{"formula": "GaN", "case": "Fᵢ–Cd_{Ga} pair, charge-state-specific ground-state geometry", "xc": "DD-r²SCAN", "remark": "the spin is unsure; not checked against measurements", "acceptor level (0/-) above E_v [eV]": 0.90, "pressure coefficient of ε(0/-1) − E_V [meV/GPa]": -17, "d(E_C − E_T)/dp, 0/-1 level [meV/GPa]": 55}